Simulation summary

| crystal | space group | functional | remark | energy above competing phases [meV/atom] |
|---|---|---|---|---|
| BaPdPtTlIn | P4/nmm | r2SCAN | with spin-orbit coupling | 32 |
| Ba11PbBi8W4O36 | P1 | r2SCAN | with spin-orbit coupling | 46 |
| M'-type TmTaO4 | - | r2SCAN | - | -68 |
| Cs3Co2NbN4 (cesium cobalt niobium nitride) | P-1 | r2SCAN | - | 89 |
| BaAcSiO3N | Pnma | r2SCAN | - | 9 |
| KAg3Zn2Cl8 (potassium silver zinc chloride) | P-43m | r2SCAN | - | 34 |
| CaMg3Ni2H8 (calcium magnesium nickel hydride) | P2_1 | r2SCAN | - | 14 |
| Cu11Hg6CdSn5BTe24 | P1 | HSEsol | with spin-orbit coupling | 21 |
| Al8C3N4 | R3m | r2SCAN | - | 69 |
| Be3B2O3N2 | R3m | r2SCAN | - | 111 |
| W2Ge (tungsten germanide) | P4/mmm | r2SCAN | with spin-orbit coupling | 97 |
| Be2GeSiAs4 | Pc | r2SCAN+rVV10 | - | 6 |